Calculated properties

1. BiCu2Mg28AlO32 (Cmmm): r²SCANh formation enthalpy -2.73 eV/atom
2. GaS₃Te₂Y₆ (No. 12), V_Ga⁰ center, Ga-rich: r²SCAN+rVV10 formation energy E_f 2.29 eV
3. Ag₂MgTe₂ (No. 164): G0W0 with spin-orbit coupling theoretical bandgap 1.38 eV
4. As₄Fe₄NaSr (No. 65): r²SCAN net magnetic moment μ 0.00 Bohr magnetons per atom
5. LaMnSi (No. 129): PBEsol bulk modulus B0 59 GPa
6. Co₆Fe (No. 139), (107) slab, slab: large: RPBE DFT (RPBE) adsorption energy for O* -0.33 eV
7. Sc3As2Se (Immm), (010) surface: r²SCAN work function 3.40 eV
8. Hf₄N₄Ta (No. 87): r²SCAN net magnetic moment μ 0.00 Bohr magnetons per atom
9. I₂LiO₄Sb₃ (No. 38): a fit to the RPA's screening (on r²SCAN's bands) reciprocal screening length 1.26 Å⁻¹
10. GaAlSb2 (R3m): HSEsol V/N 28.4 A^3/atom
11. CdC₄HO₄N₃·2H₂O (No. 14), (11-1) slab: r²SCAN+rVV10 γ_surf 0.37 J m-2
12. NTa₂Zr (No. 65): r²SCAN V/N 15.8 A^3/atom
13. Se₂TbTl (No. 166): r²SCAN energy separation to the next conduction band at the CBM 0.20 eV, closest approach in energy of the top valence band to the next lower band around the VBM 0.99 eV, smallest principal effective mass of holes 0.17 m0, largest principal effective mass of holes 0.44 m0, magnitude of the exchange splitting of the valence band edge 0.00 eV, separation ΔE between the top valence band and the next lower band at the hole band edge 1.09 eV
14. Ge₄Hf₄ScTa (No. 83): PBEsol net magnetic moment μ 0.00 Bohr magnetons per atom
15. TbSnGe (Cmcm), (010) surface: r²SCAN r2SCAN-calculated energy of nondissociative adsorption of N₂ -0.53 eV
16. CoNi (Pmma): r²SCAN shear modulus G 95 GPa, E-modulus 250 GPa; vs measured: CoNi (fcc, Fm-3m): shear modulus 69.6 GPa, Young's modulus 183.4 GPa (tensile test)
17. La₂NiRh (No. 38), (001) slab, spin-restricted: r²SCAN γ_surf 0.66 J m-2
18. Bi₁₁F₃₆Mn (No. 5): r²SCAN0 V/N 12.8 A^3/atom
19. BaIn₂O₄ (No. 14), Cuᵢ center: the study of a defect in DD-RSH-CAM (with r²SCAN's lattice and size correction) min(ET − EV, EC − ET) for the deepest defect level in DD-RSH-CAM 1.16 eV
20. Bi3InO6 (Cmc21), (130) surface: r²SCAN γ_surf 0.45 J m-2
21. chalcopyrite ZnGeAs2 (I-42d): r²SCAN+rVV10 formation enthalpy -0.21 eV/atom; vs measured: formation enthalpy -73.2 kJ/mol
22. AlCsS₃ (No. 14): r²SCAN+rVV10 shear modulus G 9 GPa, E-modulus 23 GPa
23. Al₂N₃Ti₅ (No. 166), dilute Zr dopant: r²SCAN solution energy of Zr relative to its pure element -0.32 eV, enthalpy of dissolution per Zr atom at saturation 0.52 eV, change in supercell volume due to one Zr atom 5.6 Å^3
24. InRbTe (No. 62): rev-vdW-DF2 net magnetic moment μ 0.00 Bohr magnetons per atom
25. Ag₁₆S₂₄Si₇Zr (No. 1): r²SCANh theoretical bandgap 2.37 eV
26. PaPt3 (P63/mmc), (0001) surface, slab: large: the study of adsorption in BEEF-vdW (on RPBE's structures) σ_BEEF-vdW(ΔE_ads(H)) 0.11 eV, σ_BEEF-vdW(ΔE_ads(S)) 0.25 eV, Bayesian error estimate (BEEF-vdW) for the difference in hydrogen and sulfur adsorption energies 0.21 eV
27. Ag₂GePbS₄ (No. 40): HSE06 theoretical bandgap 2.27 eV; vs measured: band gap 1.68 eV (orthorhombic)
28. LiMoO₄Rb (No. 9): r²SCAN+rVV10 formation enthalpy -2.32 eV/atom
29. C₂TaZr₂ (No. 70): r²SCAN D_calc 8.81 g/cm^3, cohesive energy (E_coh) 7.74 eV/atom, Fermi-level density of states 0.367 per eV per atom
30. CsTmHgS3 (Cmcm): r²SCAN+rVV10 D_calc 6.04 g/cm^3, E_compound − E_competing phases 21 meV atom⁻¹
31. K₂Se₄SnZn (No. 121), (110) slab: r²SCAN (remark: may be polar) γ_surf 0.87 J m-2
32. InRh₂Y₂ (No. 127), (100) slab: r²SCAN γ_surf 1.26 J m-2